hybrid DFT (HSE06) gives the (110) surface of PtAu3 (space group Pmmm) (7.0 Å thin film) (remark: doubtful) a work function φ of 5.29 eV. r²SCAN+rVV10 gives the (110) surface of V4MoMn5 (space group P4/mmm) (8.1 Å film) (remark: doubtful: it includes the strain energy of another functional's geometry) a surface energy of 3.65 J m-2.